Simulation summary

C15 HfNi2 (Fd-3m) by vdW-DF-C09 -> density of states within about 0.4 eV of the Fermi level 0.741 states/eV per atom
Hf2SSe2Te (P3m1), Br substituting for Te, 11.1% Br by PBE+D3(BJ) (remark: doubtful) -> density of states within about 0.4 eV of the Fermi level 0.193 states/eV per atom
zirconium tantalum carbide (ZrTa3C4) (Pm-3m), neutral carbon vacancy (V_{C}) (next to 6 Ta), 32-atom cell by AM05 -> density of states within about 0.4 eV of the Fermi level 0.295 states/eV per atom
LuYB4C4 (P4/m), neutral yttrium antisite on the lutetium site (Y_{Lu}), 40-atom cell by DFT (PBEsol) -> density of states within about 0.4 eV of the Fermi level 0.160 states/eV per atom